Computed values

trigonal Cd2AsBr (P3m1), (11-20) facet, film thickness 4.4 Å / PBEsol+D3(BJ) (remark: doubtful: it includes the strain energy of another functional's geometry) / γ_surf 0.3 J m⁻²
InGaO3 (Pna21) / LDA (remark: doubtful: it includes the strain energy of another functional's geometry) / enthalpy of formation -2.0 eV per atom
trigonal AlGa2P3 (P3m1), Zn_Ga center (site 2 of 2), substituted fraction x = 1/8 / PBE+D3 / calculated max. energy gap near E_F 1.542 eV / calculated HOMO-LUMO gap 0.000 eV
tetragonal VLaLiO4 (P4/nmm), (100) facet, film thickness 3.8 Å / PET-OMat-S (machine-learned potential) / γ_surf 0.7 J m⁻²
thallium indium disulfide-II, (11-20) facet, film thickness 5.8 Å / HSE06 / electron affinity 3.6 eV
orthorhombic AlGa2PAs2 (Imm2), (010) facet, film thickness 17.8 Å / HSE06@PBE / electron affinity 4.0 eV
gamma-HMnO2 (P2_1/c), neutral V_O center (4-fold site), supercell size: 32 atoms / r2SCAN+rVV10 / net μ_spin per cell 0.000 Bohr magnetons / maximum local spin moment 3.749 Bohr magnetons
rock-salt tin arsenide, (110) facet, film thickness 12.1 Å / PBE (remark: doubtful) / average DOS within approximately ±0.2 eV of the Fermi level 0.422 states/eV per atom
GaAl4AsSb4 (P1), (010) surface, 8.7 Å film / PBE / calculated band-gap energy 0.8 eV
AlGa2NP2, thin (010)-oriented layer, ~7 Å thick, indexed on the ordered crystal's axes / HSE06@PBE / ionization potential (IP) 6.0 eV
rutile VO2 (P42/mnm) / PBE / average DOS within approximately ±0.2 eV of the Fermi level 0.515 states/eV per atom / spin polarization near E_F 96.47 % / maximum local spin moment 0.839 Bohr magnetons
Ga2SbBi (I-42d), Te substituting for Bi, 1 in 8 / PBE (remark: doubtful) / energy of substitution -0.4 eV
cubic aluminium phosphide, (110) facet, film thickness 15.5 Å / PBEsol / mean distance to the closest neighbouring atom 2.348 angstrom / geometric slab thickness excluding atomic radii 13.91 angstrom / shortest interatomic contact 2.320 angstrom
Mg2CdZnO4 (R3m), In substituting for Cd, 1 in 4 / PBE / unit-cell parameter a 3.114 angstrom / c lattice constant 30.95 angstrom / mean dopant-site bond length (CN = 6) 2.304 angstrom / relative change in volume per atom 0.934 %
monoclinic Al6WTi (C2/m) / MACE-MPA-0 (machine-learned potential) / Voigt–Reuss–Hill shear modulus 95.07 GPa / Young's modulus (Voigt–Reuss–Hill average) 234.8 GPa
cubic GaMn (P2_13) / PET-OMat-S (machine-learned potential) / enthalpy of formation -0.1 eV per atom
tetragonal AlCuPt2 (P4/mmm), Pb_Al center, substituted fraction x = 1/8 / optB88-vdW / average DOS within approximately ±0.4 eV of the Fermi level 0.214 states/eV per atom
orthorhombic MgKP (Cmme), neutral H_i center, (110) biaxial strain ε = -4.5% (indexed on the ordered crystal's axes), 24 atoms per cell / PBEsol / greatest distance moved by any host atom 0.110 angstrom
hexagonal cadmium telluride / PW91 (remark: doubtful: it includes the strain energy of another functional's geometry) / enthalpy of formation -0.5 eV per atom [measured: CdTe (F-43m): formation enthalpy -99.6 kJ/mol (298 K)]
Co (Fm-3m), (001) surface, 19.1 Å film / LDA / net magnetic moment μ 1.6 μB/atom
monoclinic NbAlPb2O6 (Pm), neutral V_Pb center, vs. pure elements, 30 atoms/cell / PBEsol / defect formation energy 3.9 eV
monoclinic ordered Sn0.5Ge0.5O2 (P2_1/c), In_Sn center, 16.7% In doping / PBE / unit-cell parameter a 5.558 angstrom / unit cell dimension b 4.701 angstrom / c lattice constant 5.565 angstrom / mean dopant-site bond length (CN = 6) 2.144 angstrom / relative change in volume per atom 0.805 %
cubic Mo4TaY (F-43m) / PBE / average DOS within approximately ±0.4 eV of the Fermi level 0.636 states/eV per atom
hexagonal Hf3Sb (P6_3/mmc), (0001) facet, film thickness 5.2 Å / PBE / WF 4.0 eV
MnZnS2 (P3m1), (11-20) surface, 5.8 Å film / PBEsol (remark: not the ground state) / ionization potential (IP) 5.0 eV
gamma-triphosphorus pentanitride, (100) facet, film thickness 3.9 Å / r2SCAN / ionization potential (IP) 5.1 eV
monoclinic Li3PSeS3 (Cm) / PBE+D3(BJ) / volume per atom 19 Å³/atom
monoclinic PbSnGe2Si16 (Pm) / GFN1-xTB (tight binding) / calculated band-gap energy 0.0 eV
pyrite-type ruthenium diselenide / r2SCAN / calculated band-gap energy 0.3 eV [measured: band gap 0.9 eV]
monoclinic Pt2HfSe6 (C2/m), isolated sheet, 1 monolayer / LDA (remark: doubtful: it includes the strain energy of another functional's geometry) / enthalpy of formation -0.6 eV per atom
monoclinic ordered Cd0.5Mg0.375Zn0.125Se0.375Te0.625 (Pm) / PBEsol / harmonic mean of the directional hole effective masses 0.294 m_0 / ΔH_mix relative to Cd4Zn4Se3Te5 (Pm) and Cd4Mg4Se3Te5 (Pm) 8.076 meV/atom
α-Si3N4 (P31c), Sb substituting for Si (site 2 of 2), 1 in 12 / WC / net μ_spin per cell 1 Bohr magnetons / maximum local spin moment 0.296 Bohr magnetons